| compound | space group | system | functional | result |
|---|---|---|---|---|
| monoclinic PbZrO3 (PZO) | P21/c, #14 | at 600 K | r2SCAN meta-GGA | median mean free path of heat-carrying phonons 12 nm; v_median of heat-carrying phonons 2.1 km/s; median phonon lifetime (heat-carrying modes) 6.2 ps |
| monoclinic I2O5 (diiodine pentoxide) | P21/c, #14 | at 300 K | r²SCAN+rVV10 | κL ∥ a (within one 100 nm grain) 1.5 W/m·K; κL ∥ b (within one 100 nm grain) 1.5 W/m·K; lattice thermal conductivity along the c axis within a single 100 nm grain 0.92 W/m·K |
| half-Heusler DyNiSb | - | at 300 K | r2SCAN meta-GGA | median mean free path of heat-carrying phonons 31 nm; v_median of heat-carrying phonons 2.4 km/s; median phonon lifetime (heat-carrying modes) 14 ps |
| trigonal BaMg2Sb2 | P-3m1, #164 | n-type carriers | HSE06+SOC | thermoelectric power at 300 K and a carrier density of 1e+18 cm⁻³ -515 μV/K; thermoelectric power at 300 K and a carrier density of 1e+19 cm⁻³ -318 μV/K; thermoelectric power at 300 K and a carrier density of 1e+20 cm⁻³ -140 μV/K; thermoelectric power at 300 K and a carrier density of 1e+21 cm⁻³ -36 μV/K |
| monoclinic BiRuTe | P21/c, #14 | n-type carriers | HSE06+SOC | peak thermoelectric power factor per relaxation time at 300 K for a thermopower magnitude of 100 μV/K or more 11 ×10¹⁰ W/(m K² s) |
| rhombohedral MgAuF6 | R-3, #148 | - | r²SCAN and HSE06 | ωLO,max 628 cm⁻¹ |
| LaPdGe2 | Cmcm | - | r2SCAN meta-GGA | intrinsic resistivity at 300 K 30.0 uOhm cm |
| rhombohedral Te (tellurium) | R-3, #148 | at 300 K | r²SCAN+rVV10 | 3rd-order/2nd-order force ratio in percent for thermal displacements with classical statistics 21; four-phonon share of heat-carrying phonon scattering in per cent 9; Wigner coherence term as a percentage of total κL 7 |